Computed values

bare Ag(111), ordered monolayer of the carboxylic acid C9H18O2 (R-COOH → RCOO* + ½ H2, R = octyl) / BEEF-vdW on rev-vdW-DF2 geometries (remark: not checked against measurements; a small difference, which magnifies errors) / reaction energy per added molecule (on going from 3.97 to 4.63 per nm², negative if favourable) 0.0 eV / reaction energy per added molecule (on going from 4.63 to 5.56 per nm², negative if favourable) 0.0 eV
bulk crystalline Ga$_{2}$O$_{3}$ (space group C2/m), etch reaction 1/2 Ga2O3(s) + 3 HCl(g) + 2 CO(g) → GaCl3(CO)2(g) + 1.5 H2O(g) / ωB97M-V//r2SCAN+rVV10 (remark: only r2SCAN+rVV10 has a lab check's verdict) / overall reaction energy per atom removed -0.42 eV